Simulation summary

formula	symmetry	case	theory	remark	result
Al₂SbP	I4̄2d, #122	-	r2SCAN+rVV10	doubtful: it includes the strain energy of another functional's geometry	formation enthalpy -0.32 eV atom⁻¹
Ti₃Pd₄In₂	P3̄m1, #164	-	DFT-r2SCAN	-	formation enthalpy -0.57 eV atom⁻¹
(0001) hexagonal Tb₂O₃ surface	-	11.5-Å-thick slab	DFT-r2SCAN	doubtful: the cell isn't fully relaxed	net magnetization 1.76 Bohr magnetons per atom
MgZn2Se3	I-4m2	neutral Mg vacancy, 30-atom cell, from the pure elements	r2SCAN+D3(BJ)	-	formation energy E_f 5.17 eV
Ca₁₀PbSb₅	C2/m, #12	closely spaced impurity pair	DFT-r2SCAN	doubtful: the average over energy may be far from the value at the Fermi level itself, and can even change the other way	N(E) within ~0.4 eV of EF 0.235 states/eV per atom
Sr₂Ca₂In₂N	I4₁/amd, #141	-	MACE-MPA-0 (machine-learned potential)	-	compression modulus 39 GPa
Rb2AsP2	Fmmm	-	PBE0	-	calculated maximum gap around the Fermi energy 1.877 eV; calculated gap between the highest occupied and lowest unoccupied levels 1.877 eV
(101) Sc₅Au₄In surface	P4/mmm, #123	13.2-Å-thick slab	DFT-r2SCAN	-	N(E) within ~0.2 eV of EF 0.636 states/eV per atom
H₃OBr	R3m, #160	isolated sheet, 3-layer	HSE06+D3	-	electron effective mass m* 0.50 m_e
Sc₅Ir₃	P1̄, #2	neutral Ir vacancy (V_Ir) (9-fold site), 32-atom host supercell, Sc-rich regime	DFT-HSE06	doubtful: it includes the strain energy of another functional's geometry	formation energy E_f 0.34 eV
(010) NbMo₅ surface	C2/m, #12	6.7-Å-thick slab	DFT-PBEsol	-	surface formation energy 3.15 J/m^2
Y₅AgIn₄	P4/mmm, #123	-	PET-MAD-S 1.6 (machine-learned potential)	without LO-TO splitting	highest-frequency Γ mode without LO–TO splitting 152 cm-1